Formula & Space group & Case & Theory & DOS within ~0.2 eV of E$_F$ [states/eV per atom] \\
\hline
monoclinic HfNbV$_2$C$_4$ & P2/m & lattice fixed to that of HfNbTi$_2$C$_4$ & HSE06 hybrid DFT & 0.378 \\